| Formula | Symmetry | System | Functional | Remark | E(pair) − E(isolated defects) [eV] |
|---|---|---|---|---|---|
| Sb4PTe5 | - | atomically thin sheet, far pair | DFT-PBE | doubtful | -0.081 |
| monoclinic In2Ga9GeAs12 | Cm | close pair | r2SCAN+D3(BJ) | doubtful: it includes the strain energy of another functional's geometry | -0.050 |
| monoclinic Ti6Si6C11As | Cm | close pair | DFT-PBEsol | - | -0.695 |
| Ge9Si25P2 | Cm | far pair | AM05 | doubtful: it includes the strain energy of another functional's geometry | -0.040 |
| monoclinic ZrSn3AsTe7 | Cm | close pair | DFT-r2SCAN | doubtful: it includes the strain energy of another functional's geometry | -1.138 |
| B11SiAs2 | C2/m | close pair | DFT-PBEsol | doubtful: the cell, or its vacuum, may be too small for this result | 0.609 |
| HfNb8N9 | C2 | middle pair | DFT-r2SCAN | - | 0.063 |
| trigonal Ge3Sc6Sb6As2Te19 | P31m | far pair | DFT (LDA) | - | -0.279 |
| monoclinic ordered In3Te3.5Se0.5 | Pm | middle pair | DFT (LDA) | doubtful: it includes the strain energy of another functional's geometry | 0.017 |
| rhombohedral In7Sb7S7P2Te12 | R3 | far pair | rVV10 | doubtful: the reference from which the result counts may be unsound | 0.423 |
| monoclinic Sn2Pt2S2SbSe5 | Cm | close pair | DFT (LDA) | doubtful: it includes the strain energy of another functional's geometry | 0.025 |
| orthorhombic Ge15P | Fmm2 | middle pair | DFT-PBEsol | doubtful | -0.033 |
| trigonal InGe14Si3 | P31m | close pair | MACE-MPA-0 (machine-learned potential) | - | -0.070 |
| trigonal Sn2Re2AsS7 | P3m1 | close pair | rev-vdW-DF2 | doubtful: it includes the strain energy of another functional's geometry | 0.220 |
| triclinic GeSn3PO7 | P1 | close pair | DFT-PBE | - | -2.183 |
| tetragonal Ga8As7S | P-4m2 | far pair | DFT-PBE | doubtful: it includes the strain energy of another functional's geometry | 0.115 |